DFT results

With r²SCAN, we obtain for an O atom (bonded to 1 In, 1 Ga and 1 Zn; 2.99 Å from the defect) at an O vacancy (charge 0; the missing O was bonded to 3 In and 1 Ga; nearest metals In at 1.7 Å, Ga at 1.8 Å, In at 2.4 Å, In at 2.6 Å and Zn at 3.3 Å) in a-InGaZnO4 (low density, 5.53 g/cc) (remark: such values missed their lab check; a learned potential made the glass; the sign means little, as η is near 1) a quadrupole coupling C_Q of ¹⁷O of 4.96 MHz and a field-gradient asymmetry η of 1.